Compound & System & Method & Remark & Result \\
\hline
a-In–Ga–Zn–O with cation ratio In:Ga:Zn = 1:1:2 & O atom (bonded to 1 Ga and 2 Zn; 3.37 Å from the defect) at interstitial H (charge -1; as H on metal; nearest metals Zn at 1.6 Å, Zn at 1.9 Å, Ga at 2.5 Å, Zn at 2.6 Å and Ga at 3.0 Å) & DFT-r2SCAN & such values missed their lab check; a learned potential made the glass; usually not the lowest form at this charge & C_Q(¹⁷O) 5.18 MHz; EFG tensor asymmetry 0.17 \\
a-In–Ga–Zn–O with cation ratio In:Ga:Zn = 2:1:2 & O atom (bonded to 2 In and 2 Zn; 2.62 Å from the defect) at an O vacancy with one H 2.2 Å away (charge -1; as H on metal; the missing O was bonded to 3 In and 1 Ga; the metals nearest to the vacant site are Ga at 1.6 Å, In at 2.2 Å, In at 2.5 Å, In at 2.5 Å and Ga at 3.4 Å) & DFT-r2SCAN & such values missed their lab check; a learned potential made the glass; it may ionize in a larger cell; metals trap two of the electrons, and in HSE06 such forms are almost never as stable as charge +1 & C_Q(¹⁷O) 2.24 MHz; EFG tensor asymmetry 0.30 \\
amorphous In-Ga-O with In:Ga = 1:5 & O atom (bonded to 3 Ga; 2.96 Å from the defect) at an O vacancy holding one H (charge -1; as H on metal; the missing O was bonded to 1 In and 2 Ga; nearest metals Ga at 1.6 Å, In at 1.7 Å, Ga at 2.2 Å, Ga at 3.3 Å and In at 3.4 Å) & LAK on r2SCAN geometries & such values missed their lab check; a learned potential made the glass; metals trap two of the electrons, and in HSE06 such forms are almost never as stable as charge +1; includes a lasting rearrangement of the glass & C_Q(¹⁷O) 5.06 MHz \\
amorphous In-Ga-Zn oxide (In:Ga:Zn = 3:1:1) & O atom (bonded to 3 In and 2 Zn; to 3 In and 1 Zn without the defect; 2.79 Å from the defect) at an O vacancy holding two H (charge 0; as two H on metals; the missing O was bonded to 3 In and 1 Zn; nearest metals In at 2.1 Å, In at 2.1 Å, Zn at 2.3 Å, In at 2.5 Å and Zn at 2.9 Å) & LAK on r2SCAN geometries & such values missed their lab check; a learned potential made the glass & C_Q(¹⁷O) -1.26 MHz \\
amorphous In-Zn oxide (In:Zn = 2:1) & O atom (bonded to 1 In and 2 Zn; to 2 In and 2 Zn without the defect; 2.26 Å from the defect) at interstitial H (charge -1; as a hydroxyl; nearest metals Zn at 2.3 Å, In at 2.5 Å, In at 2.7 Å, In at 2.8 Å and In at 2.9 Å) & LAK on r2SCAN geometries & such values missed their lab check; a learned potential made the glass; it may ionize in a larger cell; metals trap two of the electrons, and in HSE06 such forms are almost never as stable as charge +1 & C_Q(¹⁷O) 4.08 MHz \\
amorphous Ga-Zn-O with Ga:Zn = 1:1 & O atom (bonded to 2 Ga and 1 Zn; 3.41 Å from the defect) at an O vacancy (charge +2; the missing O was bonded to 4 Zn; nearest metals Zn at 1.8 Å, Zn at 2.1 Å, Zn at 2.4 Å, Zn at 2.5 Å and Ga at 3.0 Å) & DFT-r2SCAN & such values missed their lab check; a learned potential made the glass & C_Q(¹⁷O) 5.27 MHz; EFG tensor asymmetry 0.52 \\
amorphous Ga2O3 & O atom (bonded to 3 Ga; 3.48 Å from the defect) at interstitial H (charge +1; as a hydroxyl; nearest metals Ga at 2.4 Å, Ga at 2.4 Å, Ga at 2.5 Å, Ga at 2.5 Å and Ga at 2.6 Å) & DFT-r2SCAN & such values missed their lab check; a learned potential made the glass & C_Q(¹⁷O) 6.82 MHz; EFG tensor asymmetry 0.12 \\
a-In–Ga–Zn–O with cation ratio In:Ga:Zn = 1:3:6 & O atom (bonded to 1 In, 1 Ga and 1 Zn; 2.85 Å from the defect) at an O vacancy holding one H (charge +1; as H on metal; the missing O was bonded to 1 Ga and 3 Zn; nearest metals Zn at 1.8 Å, Zn at 1.8 Å, Zn at 2.7 Å, Zn at 2.9 Å and Ga at 2.9 Å) & HSE06 on r2SCAN geometries & such values missed their lab check; a learned potential made the glass; includes a lasting rearrangement of the glass & C_Q(¹⁷O) 5.91 MHz \\
amorphous In-Zn-O with In:Zn = 1:5 & O atom (bonded to 2 In and 2 Zn at 1.94 to 2.17 Å), sample 4, generated by quenching, no defect introduced & HSE06 on r2SCAN geometries & such values missed their lab check; a learned potential made the glass & C_Q(¹⁷O) -1.19 MHz \\
amorphous In-Ga-Zn oxide (In:Ga:Zn = 2:3:1) & O atom (of a hydroxyl; neighbours Ga at 1.88 Å (which has 4 O), Ga at 1.95 Å (5 O); H at 1.011 Å; 1.01 Å from the defect) at interstitial H (charge +1; as a hydroxyl; nearest metals Ga at 2.3 Å, Ga at 2.5 Å, Ga at 2.5 Å, Ga at 2.9 Å and Zn at 3.0 Å) & DFT-r2SCAN & such values missed their lab check; a learned potential made the glass; includes a lasting rearrangement of the glass & C_Q(¹⁷O) 5.88 MHz; EFG tensor asymmetry 0.18 \\
a-In–Ga–Zn–O with cation ratio In:Ga:Zn = 1:4:1 & O atom (bonded to 3 Ga and 1 Zn; to 3 Ga without the defect; 3.30 Å from the defect) at interstitial H (charge +1; as a hydroxyl; nearest metals Ga at 2.4 Å, Zn at 2.5 Å, Ga at 3.1 Å, Ga at 3.2 Å and Ga at 3.3 Å) & LAK on r2SCAN geometries & such values missed their lab check; a learned potential made the glass; includes a lasting rearrangement of the glass & C_Q(¹⁷O) 3.62 MHz \\
amorphous In-Ga oxide (In:Ga = 2:1) & O atom (bonded to 2 In and 1 Ga; 3.19 Å from the defect) at an O vacancy (charge +2; the missing O was bonded to 1 In and 2 Ga; nearest metals Ga at 2.1 Å, Ga at 2.2 Å, In at 2.3 Å, Ga at 3.2 Å and In at 3.5 Å) & DFT-r2SCAN & such values missed their lab check; a learned potential made the glass & C_Q(¹⁷O) 4.46 MHz; EFG tensor asymmetry 0.69 \\